We ran HSE06 on conduction electrons in pyrochlore Nd$_{2}$Pt$_{2}$O$_{7}$ and found that its S (900 K, doping 1e+18 cm⁻³) is -683 uV/K, its S (900 K, doping 1e+19 cm⁻³) is -485 uV/K, its S (900 K, doping 1e+20 cm⁻³) is -290 uV/K and its S (900 K, doping 1e+21 cm⁻³) is -116 uV/K.
We ran HSE06+SOC on holes in CaHf(PO$_{4}$)$_{2}$ [C2/m] and found that its S (900 K, doping 1e+18 cm⁻³) is 821 uV/K, its S (900 K, doping 1e+19 cm⁻³) is 622 uV/K, its S (900 K, doping 1e+20 cm⁻³) is 424 uV/K and its S (900 K, doping 1e+21 cm⁻³) is 222 uV/K.
When electrons in MgHgTe2 [Pmn21] is calculated with HSE06+SOC, the S (900 K, doping 1e+18 cm⁻³) is -370 uV/K, the S (900 K, doping 1e+19 cm⁻³) is -187 uV/K and the S (900 K, doping 1e+20 cm⁻³) is -73 uV/K.
When electrons in BaAlNbO5 [C2/c] is calculated with HSE06+SOC, the S (900 K, doping 1e+18 cm⁻³) is -808 uV/K, the S (900 K, doping 1e+19 cm⁻³) is -610 uV/K, the S (900 K, doping 1e+20 cm⁻³) is -411 uV/K and the S (900 K, doping 1e+21 cm⁻³) is -214 uV/K.
When holes in hilgardite-1A (Ca$_{2}$B$_{5}$O$_{9}$Cl·H$_{2}$O) is calculated with HSE06+SOC, the S (900 K, doping 1e+18 cm⁻³) is 794 uV/K, the S (900 K, doping 1e+19 cm⁻³) is 596 uV/K, the S (900 K, doping 1e+20 cm⁻³) is 397 uV/K and the S (900 K, doping 1e+21 cm⁻³) is 194 uV/K.
When electrons in Ca2MgO3 [Immm] is calculated with r2SCAN+SOC, the S (900 K, doping 1e+18 cm⁻³) is -667 uV/K, the S (900 K, doping 1e+19 cm⁻³) is -470 uV/K, the S (900 K, doping 1e+20 cm⁻³) is -281 uV/K and the S (900 K, doping 1e+21 cm⁻³) is -124 uV/K.
We ran r2SCAN+SOC on electrons in C16H14CdN6S4 [P-1] (remark: The electrons are so heavy that they may hop rather than move in bands, which the calculation assumes) and found that its S (900 K, doping 1e+18 cm⁻³) is -722 uV/K, its S (900 K, doping 1e+19 cm⁻³) is -524 uV/K, its S (900 K, doping 1e+20 cm⁻³) is -324 uV/K and its S (900 K, doping 1e+21 cm⁻³) is -109 uV/K.
We ran HSE06+SOC on conduction electrons in WC-type niobium nitride [P$\bar{6}$m2] and found that its S (900 K, doping 1e+18 cm⁻³) is 47 uV/K, its S (900 K, doping 1e+19 cm⁻³) is 45 uV/K, its S (900 K, doping 1e+20 cm⁻³) is 25 uV/K and its S (900 K, doping 1e+21 cm⁻³) is -59 uV/K.
When conduction electrons in NbRuP [Pnma] is calculated with r2SCAN+SOC (remark: The undoped crystal's own electrons and holes change the coefficient by 10 μV/K or more up to 10²¹ per cm³ at 300 K, up to 10²¹ at 600 K and up to 10²¹ at 900 K, and the second set's often at heavier doping and lower temperature too. Those values hang on the overlap, and on giving electrons and holes the same relaxation time. r2SCAN can close a real gap. HSE06 gives these bands no gap), the S (900 K, doping 1e+18 cm⁻³) is -10 uV/K, the S (900 K, doping 1e+19 cm⁻³) is -10 uV/K, the S (900 K, doping 1e+20 cm⁻³) is -11 uV/K and the S (900 K, doping 1e+21 cm⁻³) is -17 uV/K.
When holes in silver zinc tin sulfide [I$\bar{4}$] is calculated with r2SCAN+SOC (remark: The undoped crystal's own electrons and holes change the coefficient by 10 μV/K or more up to 10¹⁸ per cm³ at 900 K, and the second set's often at heavier doping and lower temperature too. Those values hang on the gap, and on giving electrons and holes the same relaxation time. r2SCAN usually makes a gap too narrow. HSE06 gives these bands a gap of 1.63 eV), the S (900 K, doping 1e+18 cm⁻³) is 600 uV/K, the S (900 K, doping 1e+19 cm⁻³) is 537 uV/K, the S (900 K, doping 1e+20 cm⁻³) is 344 uV/K and the S (900 K, doping 1e+21 cm⁻³) is 170 uV/K.
We ran r2SCAN+SOC on holes in YMoN$_{3}$ [Ama2] (remark: The undoped crystal's own electrons and holes change the coefficient by 10 μV/K or more up to 10¹⁸ per cm³ at 900 K, and the second set's often at heavier doping and lower temperature too. Those values hang on the gap, and on giving electrons and holes the same relaxation time. r2SCAN usually makes a gap too narrow. HSE06 gives these bands a gap of 1.98 eV) and found that its S (900 K, doping 1e+18 cm⁻³) is 728 uV/K, its S (900 K, doping 1e+19 cm⁻³) is 583 uV/K, its S (900 K, doping 1e+20 cm⁻³) is 385 uV/K and its S (900 K, doping 1e+21 cm⁻³) is 186 uV/K.
We ran HSE06+SOC on conduction electrons in C$_{10}$H$_{8}$CdCl$_{2}$N$_{2}$ [Pban] (remark: The electrons are so heavy that they may hop rather than move in bands, which the calculation assumes) and found that its S (900 K, doping 1e+18 cm⁻³) is -751 uV/K, its S (900 K, doping 1e+19 cm⁻³) is -553 uV/K, its S (900 K, doping 1e+20 cm⁻³) is -354 uV/K and its S (900 K, doping 1e+21 cm⁻³) is -147 uV/K.
We ran HSE06+SOC on holes in BeGeAsP [Cc] and found that its S (900 K, doping 1e+18 cm⁻³) is 621 uV/K, its S (900 K, doping 1e+19 cm⁻³) is 425 uV/K, its S (900 K, doping 1e+20 cm⁻³) is 242 uV/K and its S (900 K, doping 1e+21 cm⁻³) is 101 uV/K.
We ran HSE06+SOC on electrons in Li10B14O25Cl2 [F23] and found that its S (900 K, doping 1e+18 cm⁻³) is -656 uV/K, its S (900 K, doping 1e+19 cm⁻³) is -457 uV/K, its S (900 K, doping 1e+20 cm⁻³) is -259 uV/K and its S (900 K, doping 1e+21 cm⁻³) is -56 uV/K.
When holes in BiAsSe$_{3}$ [P2$_{1}$/m] is calculated with HSE06+SOC, the S (900 K, doping 1e+18 cm⁻³) is 50 uV/K, the S (900 K, doping 1e+19 cm⁻³) is 157 uV/K, the S (900 K, doping 1e+20 cm⁻³) is 215 uV/K and the S (900 K, doping 1e+21 cm⁻³) is 96 uV/K.
We ran r2SCAN+SOC on holes in LuPt2B [P6222] (remark: The undoped crystal's own electrons and holes change the coefficient by 10 μV/K or more up to 10²¹ per cm³ at 300 K, up to 10²¹ at 600 K and up to 10²¹ at 900 K, and the second set's often at heavier doping and lower temperature too. Those values, of which some even have their sign reversed, hang on the overlap, and on giving electrons and holes the same relaxation time. r2SCAN can close a real gap. HSE06 gives these bands no gap) and found that its S (900 K, doping 1e+18 cm⁻³) is -11 uV/K, its S (900 K, doping 1e+19 cm⁻³) is -11 uV/K, its S (900 K, doping 1e+20 cm⁻³) is -6 uV/K and its S (900 K, doping 1e+21 cm⁻³) is 27 uV/K.
We ran HSE06+SOC on holes in tristrontium tungstate [C2/m] and found that its S (900 K, doping 1e+18 cm⁻³) is 861 uV/K, its S (900 K, doping 1e+19 cm⁻³) is 663 uV/K, its S (900 K, doping 1e+20 cm⁻³) is 465 uV/K and its S (900 K, doping 1e+21 cm⁻³) is 272 uV/K.
When holes in CaIn$_{2}$P$_{2}$ [P6$_{3}$/mmc] is calculated with HSE06+SOC, the S (900 K, doping 1e+18 cm⁻³) is 498 uV/K, the S (900 K, doping 1e+19 cm⁻³) is 304 uV/K and the S (900 K, doping 1e+20 cm⁻³) is 128 uV/K.
We ran r2SCAN+SOC on conduction electrons in potassium thiobenzoate [C2/c] and found that its S (900 K, doping 1e+18 cm⁻³) is -720 uV/K, its S (900 K, doping 1e+19 cm⁻³) is -521 uV/K, its S (900 K, doping 1e+20 cm⁻³) is -324 uV/K and its S (900 K, doping 1e+21 cm⁻³) is -138 uV/K.
When conduction electrons in ordered Ga$_{0.875}$Al$_{0.125}$As [F$\bar{4}$3m] is calculated with HSE06+SOC, the S (900 K, doping 1e+18 cm⁻³) is -409 uV/K, the S (900 K, doping 1e+19 cm⁻³) is -254 uV/K and the S (900 K, doping 1e+20 cm⁻³) is -179 uV/K.
We ran r2SCAN+SOC on holes in TlCdCl3 [Pnma] and found that its S (900 K, doping 1e+18 cm⁻³) is 691 uV/K, its S (900 K, doping 1e+19 cm⁻³) is 493 uV/K, its S (900 K, doping 1e+20 cm⁻³) is 295 uV/K and its S (900 K, doping 1e+21 cm⁻³) is 102 uV/K.
We ran HSE06+SOC on holes in AuSbF$_{6}$ [Fm$\bar{3}$m] and found that its S (900 K, doping 1e+18 cm⁻³) is 843 uV/K, its S (900 K, doping 1e+19 cm⁻³) is 646 uV/K, its S (900 K, doping 1e+20 cm⁻³) is 447 uV/K and its S (900 K, doping 1e+21 cm⁻³) is 247 uV/K.
We ran HSE06+SOC on conduction electrons in HfZr$_{2}$Pd$_{4}$As$_{4}$ [Pm] and found that its S (900 K, doping 1e+18 cm⁻³) is 2 uV/K, its S (900 K, doping 1e+19 cm⁻³) is 1 uV/K, its S (900 K, doping 1e+20 cm⁻³) is -4 uV/K and its S (900 K, doping 1e+21 cm⁻³) is -33 uV/K.
When holes in BaAl2Ge2 [Pnma] is calculated with HSE06+SOC, the S (900 K, doping 1e+18 cm⁻³) is -29 uV/K, the S (900 K, doping 1e+19 cm⁻³) is -25 uV/K, the S (900 K, doping 1e+20 cm⁻³) is 18 uV/K and the S (900 K, doping 1e+21 cm⁻³) is 69 uV/K.
We ran r2SCAN+SOC on conduction electrons in LaY$_{3}$(BO$_{3}$)$_{4}$ [R32] (remark: The electrons are so heavy that they may hop rather than move in bands, which the calculation assumes) and found that its S (900 K, doping 1e+18 cm⁻³) is -844 uV/K, its S (900 K, doping 1e+19 cm⁻³) is -646 uV/K, its S (900 K, doping 1e+20 cm⁻³) is -447 uV/K and its S (900 K, doping 1e+21 cm⁻³) is -248 uV/K.
When holes in copper(I) azide [I4$_{1}$/amd] is calculated with HSE06+SOC, the S (900 K, doping 1e+18 cm⁻³) is 692 uV/K, the S (900 K, doping 1e+19 cm⁻³) is 494 uV/K, the S (900 K, doping 1e+20 cm⁻³) is 301 uV/K and the S (900 K, doping 1e+21 cm⁻³) is 143 uV/K.
When conduction electrons in RbZn(HSeO$_{3}$)$_{2}$Br [P2/c] is calculated with HSE06+SOC, the S (900 K, doping 1e+18 cm⁻³) is -686 uV/K, the S (900 K, doping 1e+19 cm⁻³) is -488 uV/K, the S (900 K, doping 1e+20 cm⁻³) is -295 uV/K and the S (900 K, doping 1e+21 cm⁻³) is -131 uV/K.
When conduction electrons in LaTa$_{3}$O$_{9}$ [Pnma] is calculated with HSE06+SOC, the S (900 K, doping 1e+18 cm⁻³) is -750 uV/K, the S (900 K, doping 1e+19 cm⁻³) is -552 uV/K, the S (900 K, doping 1e+20 cm⁻³) is -353 uV/K and the S (900 K, doping 1e+21 cm⁻³) is -152 uV/K.
When holes in Ag3In(PO4)2 [C2/m] is calculated with r2SCAN+SOC, the S (900 K, doping 1e+18 cm⁻³) is 790 uV/K, the S (900 K, doping 1e+19 cm⁻³) is 593 uV/K, the S (900 K, doping 1e+20 cm⁻³) is 394 uV/K and the S (900 K, doping 1e+21 cm⁻³) is 192 uV/K.
When holes in magnesium dimolybdate [P2$_{1}$/c] is calculated with r2SCAN+SOC (remark: The holes are so heavy that they may hop rather than move in bands, which the calculation assumes), the S (900 K, doping 1e+18 cm⁻³) is 869 uV/K, the S (900 K, doping 1e+19 cm⁻³) is 671 uV/K, the S (900 K, doping 1e+20 cm⁻³) is 472 uV/K and the S (900 K, doping 1e+21 cm⁻³) is 274 uV/K.
We ran r2SCAN+SOC on conduction electrons in Zn$_{2}$ScSbO$_{6}$ [R3] and found that its S (900 K, doping 1e+18 cm⁻³) is -501 uV/K, its S (900 K, doping 1e+19 cm⁻³) is -306 uV/K and its S (900 K, doping 1e+20 cm⁻³) is -131 uV/K.
When electrons in BaAg2SiTe2Se2 [C2] is calculated with r2SCAN+SOC (remark: The undoped crystal's own electrons and holes change the coefficient by 10 μV/K or more up to 10¹⁸ per cm³ at 600 K and up to 10¹⁹ at 900 K, and the second set's often at heavier doping and lower temperature too. Those values hang on the gap, and on giving electrons and holes the same relaxation time. r2SCAN usually makes a gap too narrow. HSE06 gives these bands a gap of 0.93 eV), the S (900 K, doping 1e+18 cm⁻³) is -116 uV/K, the S (900 K, doping 1e+19 cm⁻³) is -326 uV/K, the S (900 K, doping 1e+20 cm⁻³) is -170 uV/K and the S (900 K, doping 1e+21 cm⁻³) is -84 uV/K.